{"compound": "NH4CuPO4·H2O", "space_group": "Pmn21", "method": "r2SCAN+rVV10", "gap slope with pressure [meV/GPa]": -8.5, "theoretical gap slope with log volume [eV]": 0.48, "theoretical least direct gap slope with log volume [eV]": 0.45, "log moment slope with log volume": 0.00, "hydrostatic bulk modulus [GPa]": 56.0}
{"compound": "K2SbClF6", "space_group": "P1", "method": "r2SCAN+SOC", "r2SCAN gap with the coupling [eV]": 2.90}
{"compound": "MgIrZn", "space_group": "Imma", "method": "r2SCAN", "volume [Å³/atom]": 15.7}
{"compound": "Ag3CuF6", "space_group": "P-1", "method": "r2SCAN+U", "nearest neighbours (Cu–F) [Å]": 1.88, "nearest neighbours (Ag–F) [Å]": 2.09}